Computed values

Within HSEsol, YAg$_{8}$Ga$_{7}$Te$_{8}$S$_{8}$ in P1 is found to have a total magnetic moment per atom of 0.00 μ_B/atom. Am2CoAl4Ge2 in I4/mmm was studied in r²SCAN, where its total magnetic moment per atom equals 0.00 μ_B/atom. Within r2SCAN+rVV10, CuMgInTe$_{3}$ in C222$_{1}$ is found to have a total magnetic moment per atom of 0.00 μ_B/atom. Within HSE06, Al$_{3}$BC$_{3}$ in P6$_{3}$/mmc is found to have a total magnetic moment per atom of 0.00 μ_B/atom. NbS$_{2}$ in P$\bar{6}$m2 was studied in rev-vdW-DF2, where its total magnetic moment per atom equals 0.00 μ_B/atom. Within r²SCAN, TiCr$_{3}$Al$_{2}$C$_{2}$ in P3m1 is found to have a total magnetic moment per atom of 0.00 μ_B/atom. Within r²SCAN, CaIn$_{2}$As$_{2}$ in P6$_{3}$/mmc is found to have a total magnetic moment per atom of 0.00 μ_B/atom. Within r²SCAN, Ga$_{8}$As$_{7}$N in F$\bar{4}$3m is found to have a total magnetic moment per atom of 0.00 μ_B/atom. ordered W$_{0.75}$Mo$_{0.25}$ in Fm$\bar{3}$m was studied in GGA-PBEsol, where its total magnetic moment per atom equals 0.00 μ_B/atom. ordered BiGa$_{2}$Se$_{0.125}$S$_{3.875}$ in P1 was studied in r2SCANh, where its total magnetic moment per atom equals 0.00 μ_B/atom. Within r²SCAN, Sc$_{2}$Co$_{12}$P$_{7}$ in P$\bar{6}$ is found to have a total magnetic moment per atom of 0.29 μ_B/atom. Within r²SCAN, CePdSb in P6$_{3}$/mmc (remark: the magnetic order is undecided) is found to have a total magnetic moment per atom of 0.00 μ_B/atom. When CePdSb (hexagonal) is measured, the saturation moment per atom is 0.4 μB (4.2 K, magnetization isotherm). Within r²SCAN, Cd$_{2}$SiO$_{4}$ in Pnma is found to have a total magnetic moment per atom of 0.00 μ_B/atom. Within HSE06+D3, orthorhombic ZnSnN$_{2}$ in Pna2$_{1}$ is found to have a total magnetic moment per atom of 0.00 μ_B/atom. Within r2SCAN+U, Li$_{4}$Co$_{3}$Ti$_{3}$O$_{7}$(TeO$_{6}$)(TeO$_{3}$) in Cm is found to have a total magnetic moment per atom of 0.00 μ_B/atom. Within r2SCAN+rVV10, Ba$_{2}$PdAl in R3m (remark: the magnetic order is undecided) is found to have a total magnetic moment per atom of 0.19 μ_B/atom. Ti2MoIr in Fm-3m was studied in r2SCAN+rVV10, where its total magnetic moment per atom equals 0.00 μ_B/atom. Within r2SCAN+rVV10, Sr$_{8}$As$_{5}$I in I$\bar{4}$ is found to have a total magnetic moment per atom of 0.00 μ_B/atom. Within optB86b-vdW, Y$_{4}$Te$_{2}$Br$_{3}$ in P$\bar{3}$m1 is found to have a total magnetic moment per atom of 0.00 μ_B/atom. Within r2SCAN+rVV10, tetragonal NdCo4Sn6 in I-42m (remark: 4f moments left out) is found to have a total magnetic moment per atom of 0.18 μ_B/atom. Within r2SCAN+rVV10, Ag$_{3}$TeS in P2$_{1}$/c is found to have a total magnetic moment per atom of 0.00 μ_B/atom. Within GGA-PBEsol, ThOs$_{2}$Ge$_{2}$ in I4/mmm is found to have a total magnetic moment per atom of 0.00 μ_B/atom. Mo$_{2}$AlC MAX phase was studied in r²SCAN, where its total magnetic moment per atom equals 0.00 μ_B/atom. HfZr3Si2 in Fmm2 was studied in r2SCAN+rVV10, where its total magnetic moment per atom equals 0.00 μ_B/atom.